Calculated properties

| Crystal | Symmetry | Method | Shear elastic modulus [GPa] | Young's modulus [GPa] |
|---|---|---|---|---|
| Ba₄Ni₃Cr(P₂O₇)₄ | P1 | r²SCAN+U | 28 | 70 |
| platinum germanide (Pt₂Ge) | I4/mmm | r²SCAN | 56 | 154 |
| Zr₂CO | P6₃mc | r²SCAN | 135 | 334 |
| sodium holmium iridium germanide (Na₂Ho₃Ir₄Ge₁₀) | P4/mbm | r²SCAN | 46 | 122 |